Computed values

Calculations on InZnSiN3 (Cc, #9) with r2SCAN yield an average distance between In and its 5 nearest neighbours of 2.330 Å.